Task: estimate the PBEsol (partly with r2SCAN force constants) + T-matrix and Boltzmann transport result for P incorporated on the C sublattice (PC) in 3C-silicon carbide in F-43m (charge state +1, free-carrier scattering neglected, defect concentration 1 × 10²⁰ cm⁻³) (remark: the same calculation in r2SCAN missed its lab check on dopants that give free carriers).
Answer: mean rate of pure mass-difference scattering of phonons by defects at 2 THz 0.036 ns⁻¹, mean rate of pure mass-difference scattering of phonons by defects at 3 THz 0.20 ns⁻¹, mean rate of pure mass-difference scattering of phonons by defects at 4 THz 0.76 ns⁻¹, mean rate of pure mass-difference scattering of phonons by defects at 6 THz 6.5 ns⁻¹, mean rate of pure mass-difference scattering of phonons by defects at 8 THz 29 ns⁻¹ and mean rate of pure mass-difference scattering of phonons by defects at 12 THz 14 ns⁻¹